Computed values

compound	space group	case	method	remark	result
ZnMn	Pm-3m	-	GGA-PBEsol	doubtful	spin polarisation in the vicinity of the Fermi level -50.84 %
MoLa2N2O2	P-6m2	under 2.5 GPa pressure	GGA-PBE	doubtful	spin polarisation in the vicinity of the Fermi level -30.07 %
TiCu2MgO4	P-6m2	-	GGA-PBE	-	spin polarisation in the vicinity of the Fermi level -24.31 %
SnVSe4	-	nanosheet, +1% in-plane uniaxial strain perpendicular to the shortest lattice vector	WC	doubtful	spin polarisation in the vicinity of the Fermi level 54.21 %; largest single-site spin moment (m_max) 1.072 Bohr magnetons
DyNbS4	I-4m2	at 3 GPa	GGA-PBEsol	-	spin polarisation in the vicinity of the Fermi level -94.34 %; largest single-site spin moment (m_max) 4.799 Bohr magnetons
β-cobalt metal	-	-	DFT-LDA	doubtful	spin polarisation in the vicinity of the Fermi level -49.83 %
Co6FeMn	P4/mmm	+2.4% (100) biaxial strain	GGA-PBEsol	doubtful	spin polarisation in the vicinity of the Fermi level -11.35 %
CeIr3B2	P6/mmm	on the lattice of LuIr3B2	GGA-PBE	-	spin polarisation in the vicinity of the Fermi level 40.45 %; largest single-site spin moment (m_max) 0.446 Bohr magnetons